DFT results

| Formula | Space group | Theory | Result |
|---|---|---|---|
| trigonal Cs$_{3}$ScV$_{2}$O$_{8}$ | P-3m1 | hybrid DFT (HSE06) | calculated band gap 4.71 eV |
| monoclinic LuMoO$_{4}$ | P2/c | r2SCAN+rVV10 | bulk modulus 185 GPa |
| monoclinic LaSc$_{3}$Se$_{6}$ | P2$_{1}$/m | hybrid DFT (HSE06) | calculated band gap 1.01 eV |
| tetragonal ScZr$_{2}$In | I4/mmm | r2SCAN+rVV10 | largest atomic moment 0.26 μB; magnetisation 0.00 T; size of the spin polarisation at Fermi level 0.00 %; lead of parallel spins over the best other order -14 meV per magnetic atom |